Calculated properties

With r2SCAN+D4, we obtain for ordered Sr0.75Ca0.25O in Pm-3m a max. Γ phonon freq. (computed cell) of 350.2 cm-1 and a mixing enthalpy with respect to Fm-3m SrO and Fm-3m CaO of 38.22 meV/atom.